Computed values

With DFT-PBE, we obtain for the (0001) surface of β-Sn3N4 (thickness t = 5.2 Å) an electron work function of 5.7 eV.
With DFT-PBEsol, we obtain for FeNi2Al3 [P-3m1] a mass density of 6.057 g cm⁻³, a mean nearest-neighbour (NN) spacing of 2.447 Å, a unit-cell parameter a of 4.034 Å, a c of 4.944 Å, a mean interatomic distance between iron and its 8 nearest neighbouring atoms of 2.469 Å and a mean interatomic distance between nickel and its 8 nearest neighbouring atoms of 2.472 Å.
With HSEsol, we obtain for the neutral germanium vacancy (site 6 of 9) in ordered Ge0.9Si0.1 [#8] (supercell size: 30 atoms) (remark: doubtful: the moment doesn't fit the electron count, so bands are partly filled on this k-mesh) a calculated E_gap (HOMO-LUMO) of 0.000 eV, a total spin moment per cell of 1 Bohr magnetons and a largest on-site spin moment of 0.125 Bohr magnetons.
Calculations on the (110) surface of Heusler Co2MnGa [#225] (thickness t = 8.1 Å) with DFT-PBE yield a near-Fermi-level density of states (DOS, window half-width ≈ 0.2 eV) of 0.971 states/eV per atom and a largest on-site spin moment of 3.153 Bohr magnetons.
With DFT-PBE, we obtain for Y2GeSiO7 [#8] a unit-cell parameter a of 6.981 Å, a b of 9.151 Å and a c of 4.894 Å.
With DFT-PBE, we obtain for LaYTa2O8 [#8] a calculated band gap of 3.7 eV.
Calculations on Pb3Sn2SeSTe3 [#5] with MACE-MPA-0 (machine-learned potential) yield an E_f of -0.4 eV atom⁻¹.
Calculations on PtPdSi [#119] with DFT-r2SCAN yield a near-Fermi-level density of states (DOS, window half-width ≈ 0.4 eV) of 0.379 states/eV per atom.
With DFT (LDA), we obtain for a sheet of MoSSe [P63mc] (2 layers) (remark: doubtful) an electron affinity of 5.2 eV.
With DFT-r2SCAN, we obtain for W2MoN3 [#187] a near-Fermi-level density of states (DOS, window half-width ≈ 0.2 eV) of 0.533 states/eV per atom.
Calculations on the neutral magnesium vacancy (next to 1 S and 3 Se) in ordered MgS0.5Se0.5 [#160] (supercell size: 32 atoms) with revPBE yield a total spin moment per cell of 2 Bohr magnetons and a largest on-site spin moment of 0.266 Bohr magnetons.
Calculations on the (001) surface of high-temperature clinoenstatite (MgSiO3) [#15] (thickness t = 7.4 Å) with DFT-PBE yield a mean nearest-neighbour (NN) spacing of 1.696 Å, a film thickness t from the outermost nuclear positions of 6.169 Å and a shortest interatomic distance of 1.543 Å.